According to HSE06 ΔSCF on r²SCAN+rVV10 geometries, a Zn atom (in C2H5Zn; bonded to C, and to O of the surface) of the adsorbed product of the step O-H* + ZnEt2 → O-ZnEt* + C2H6 on β-Si3N4(0001) surface with 6.0 OH and 6.0 NH groups per nm² (adsorbed at an areal density of 0.67/nm²) (remark: its lab check passed, but had no case like this; the surface is metastable, as it has a lower form; its calibration, in a metal, may not carry over; the product may have lower forms) has a Zn 2p3/2 binding energy (referenced to the vacuum level of the adsorbate-free surface, calibrated to one measured line) of 1028.59 eV.
According to r²SCAN ΔSCF on r²SCAN+rVV10 geometries, a surface Zn atom (bonded to 4 O; 1.3 Å below the adsorbate-free surface's top heavy atom; one of 2 alike) beside the adsorbed product of the step O-H* + InCp → O-In* + CpH on (0001) face of wurtzite-structure ZnO after hydroxylation, carrying 5.6 OH bridges per nm² (adsorbed at an areal density of 0.92/nm²) (remark: its lab check passed, but had no case like this; the slab has an unscreened polarization field; the slab's own field lowers the top's lines by roughly 0.2 eV against the substrate's; its calibration, in a metal, may not carry over; the product may have lower forms) has a Zn 2p3/2 binding energy (referenced to the vacuum level of the adsorbate-free surface, calibrated to one measured line) of 1024.43 eV.
At the HSE06 ΔSCF on r²SCAN+rVV10 geometries level, a surface Zn atom (bonded to 3 S, and to O of the adsorbate; 0.3 Å below the adsorbate-free surface's top heavy atom) beside intact adsorbed MeOH on bare zinc-blende ZnS(110) (adsorbed at an areal density of 0.82/nm²) (remark: its lab check passed, but had no case like this; its calibration, in a metal, may not carry over) shows a Zn 2p3/2 binding energy (referenced to the vacuum level of the adsorbate-free surface, calibrated to one measured line) of 1027.19 eV.
At the HSE06 ΔSCF on r²SCAN+rVV10 geometries level, a Zn atom (bonded to 2 O of the surface) of the adsorbed product of the step O-H* + O-Zn(OH)* → (O)2Zn* + H2O (earlier: ZnMe2 binds at O-H and loses Me as CH4, then H2O replaces the grafted group's Me with OH, releasing CH4) on OH-terminated amorphous SiO2 (4.1 OH nm⁻²) (adsorbed at an areal density of 0.69/nm²) (remark: its lab check passed, but had no case like this; one small patch, and a learned potential made the glass; the surface is metastable, as it has a lower form; its calibration, in a metal, may not carry over; the product may have lower forms) shows a Zn 2p3/2 binding energy (referenced to the vacuum level of the adsorbate-free surface, calibrated to one measured line) of 1029.16 eV.